Computed values

When substitutional gallium on the silicon site next to substitutional vanadium on the silicon site in 4H-SiC (4H polytype, charge -1, spin 1/2, on the hexagonal site of Si and the quasi-cubic site of Si, about Cs symmetry, nucleus: V with 4 C at 1.92 to 1.98 Å, part of the defect and with the most spin) is calculated with PBEsol on HSE06 geometries (remark: transition-metal guests' couplings missed their lab check; the orbital term is left out, and may be large), the ⁵¹V isotropic HFCC is -59.2 MHz and the b(⁵¹V) (A$_∥$ = a + 2b) is -81.2 MHz.